DFT results

r2SCAN meta-GGA run on CdZnSSe [Pm, #6], (010)-oriented surface, 10.1 Å film finished: EA = 3.86 eV
HSE06 hybrid DFT run on PbClBr [Pnma, #62], (110)-oriented surface, 7.8 Å film finished: EA = 3.13 eV
r2SCAN+D3(BJ) run on ordered HfS1.6Se0.4 [C2/m, #12], two-dimensional structure, 1 layer finished: EA = 5.02 eV
HSE06 hybrid DFT run on CsBr2 [I4/mmm, #139], (110)-oriented surface, 13.8 Å film finished: EA = 3.08 eV